Q: What does DD-RSH-CAM give for the Ru interstitial in tetragonal perovskite TiPbO₃ (remark: further charges may be stable)?
A: The transition level above valence band (+4/+3) is 0.79 eV, the transition level below conduction band (+4/+3) is 3.06 eV, the transition level above valence band (+3/+2) is 1.40 eV, the transition level below conduction band (+3/+2) is 2.45 eV, the transition level above valence band (+2/+1) is 1.76 eV and the transition level below conduction band (+2/+1) is 2.09 eV.